Simulation summary

compound, space group, method, result
orthorhombic calcium magnesium oxide, Pmmn, derived from r²SCAN and from AFQMC on cohesion (with the RPA's size correction), atomization energy per unit volume calculated with AFQMC 0.454 eV/Å³
TiCu4Al, P3m1, DFT (r2SCAN), D_calc 7.15 g/cc; signed distance to the hull of all other phases (positive above) 77 meV atom⁻¹; cohesive energy per atom 4.12 eV atom⁻¹; electronic density of states at the Fermi level N(E_F) 0.38 per eV per atom